First-principles data

Ru(C2H5)Cp(CO)2 adsorbed on Ru(10-11)
functional: detailed balance with unit sticking on rev-vdW-DF2
remark: this method missed its lab check on binding energies; some starts fell apart, so it may be short-lived
log10 of the desorption rate constant in s⁻¹ (200 °C): -18.7
log10 of the desorption rate constant in s⁻¹ (300 °C): -11.9
log10 of the desorption rate constant in s⁻¹ (400 °C): -7.2